1. Ca4SnGeTe6 (C2/m, no. 12): hybrid DFT (HSE06) theoretical smallest direct gap 1.585 eV, hole mass (harmonic mean over directions) 0.301 m_e
2. Si5C (P2/m, no. 10), -0.75% (001) biaxial strain: Tersoff (force field) volume 15.9 Å³/atom
3. Na2LiCu3C6 (R32, no. 155): PET-OMat-S+D3(BJ) (machine-learned potential) (remark: without LO-TO splitting) highest zone-center phonon frequency 1974 cm-1
4. MnB4 (Pnnm, no. 58), [100] axis strained uniaxially by +0.75%: DFT (r2SCAN) longest distance from B to its first shell of neighbours 2.148 Å, mean transverse strain -0.096 %